DFT results

* clean (0001) surface of ruthenium, reaction C7H18NSi* + H2 → SiMe3(NEt2) + H* at a full inhibitor layer of (diethylamino)trimethylsilane (bound by SiMe3(NEt2) → SiC7H18N* + ½ H2; 1.9 per nm²), supercell area of 1.57 nm²: rev-vdW-DF2//r2SCAN+rVV10 (remark: r2SCAN+rVV10 missed its lab check on layers' densities and losses; other bonds change too) ΔE_rxn (separated reactants → separated products) 0.41 eV, product desorption energy 0.76 eV
* amorphous HfO2 slab terminated by 6.7 F per nm², reaction HfCl4 → HfCl3* + Cl* at a full inhibitor layer of aniline (bound by aniline → aniline*; 3.3 per nm²), less one molecule per cell,, supercell area of 1.19 nm²: rev-vdW-DF2//r2SCAN+rVV10 (remark: not checked against measurements; in the adsorbed product the ligand only bridges to the surface; one patch of a glass that a learned potential made; the slab has a lower form) adsorbed-product state energy with respect to the isolated reactants -1.49 eV
* clean (110) surface of tungsten, reaction C2H5S* → C2H4 + SH* at a full inhibitor layer of diethyl disulfide (bound by Et2S2 → 2 C2H5S*; 2.7 per nm²), supercell area of 1.48 nm²: rev-vdW-DF2//r2SCAN+rVV10 (remark: r2SCAN+rVV10 missed its lab check on layers' densities and losses; the product isn't quite the equation's) heat of reaction at the DFT energy level (ΔE), to adsorbed products 1.11 eV, reaction energy with products at infinite separation 1.07 eV
* amorphous TiO2 with 4.1 OH per nm², carrying the product of O-H* + Ru(acac)3 → O-Ru(acac)2* + Hacac, reaction Ru(acac)2* + H2 → RuH(acac)* + Hacac, supercell area of 1.46 nm²: optB88-vdW//r2SCAN+rVV10 (remark: not checked against measurements; one patch of a glass that a learned potential made; the precursor's own reaction is doubtful) adsorbed-product state energy with respect to the isolated reactants 0.90 eV, ΔE_rxn (separated reactants → separated products) 1.44 eV, product desorption energy 0.54 eV
* amorphous MoO3 with 4.1 × 10¹⁴ OH/cm² (model of Mo native oxide), reaction O-H* + Ru(EtCp)2 → O-Ru(EtCp)* + EtCpH (Ru(EtCp)2 = bis(ethylcyclopentadienyl)ruthenium) at a full inhibitor layer of butanethiol (bound by BuSH + OH* → C4H9S* + H2O; 4.1 per nm²), less one molecule per cell,, supercell area of 1.46 nm²: HSE06-D3(BJ)//r2SCAN+rVV10 (remark: not checked against measurements; a spectator ligand has slipped on or left its metal; its electronic state is in doubt; one patch of a glass that a learned potential made; other bonds change too) adsorbed-product state energy with respect to the isolated reactants 1.06 eV
* Ge(100)-p(2×2) (bare surface, buckled dimers), reaction Si2H6 → SiH3* + SiH3*, supercell area of 1.28 nm²: optB88-vdW//r2SCAN+rVV10 (remark: not checked against measurements) adsorbed-product state energy with respect to the isolated reactants -1.49 eV
* amorphous WO3 with 4.1 OH per nm² (a model of tungsten's native oxide), carrying the product of Ru(PhEt)(Et-chd) → Ru(PhEt)* + Et-chd, reaction Ru(PhEt)* + H2 → Ru(H2)* + PhEt, supercell area of 1.46 nm²: HSE06-D3(BJ)//r2SCAN+rVV10 (remark: not checked against measurements; its electronic state is in doubt; one patch of a glass that a learned potential made; the precursor's own reaction is doubtful) ΔE_rxn (separated reactants → separated products) 2.25 eV
* a-SiO2 with a surface OH coverage of 4.1 per nm², reaction [C2H3O2]* + RuCpEt(CO)2 → [C2H3O2]Ru(C5H5)Et(CO)* + CO (RuCpEt(CO)2 = dicarbonyl(cyclopentadienyl)(ethyl)ruthenium) at a full inhibitor layer of acetic acid (bound by AcOH + OH* → C2H3O2* + H2O; 3.4 per nm²), supercell area of 1.45 nm²: rev-vdW-DF2//r2SCAN+rVV10 (remark: not checked against measurements; one patch of a glass that a learned potential made; the slab has a lower form) adsorbed-product state energy with respect to the isolated reactants 1.14 eV, ΔE_rxn (separated reactants → separated products) 1.33 eV